Formula & Space group & Method & Result \\
\hline
Ta$_6$NbMo$_2$ & #12 & r2SCAN meta-GGA & imaginary dielectric function ε$_2$ (interband only) at 0.5 eV 107; imaginary dielectric function ε$_2$ (interband only) at 0.75 eV 55; imaginary dielectric function ε$_2$ (interband only) at 1 eV 42; imaginary dielectric function ε$_2$ (interband only) at 1.25 eV 27; imaginary dielectric function ε$_2$ (interband only) at 1.5 eV 20; imaginary dielectric function ε$_2$ (interband only) at 2 eV 19 \\
InCr$_2$Se$_4$ & #227 & r2SCAN meta-GGA & μ_In 0.06 μB; μ_Cr 3.25 μB; μ_Se -0.10 μB \\
weberite-type Ag$_2$MgCrF$_7$ & - & r2SCAN+U & closest Cr–F contact distance 1.91 Å; closest Mg–F contact distance 1.95 Å; closest Ag–F contact distance 2.36 Å \\
LiBeF$_3$ & #15 & HSE06 hybrid DFT & computed smallest direct gap 10.78 eV; computed SOC-corrected band gap 10.71 eV \\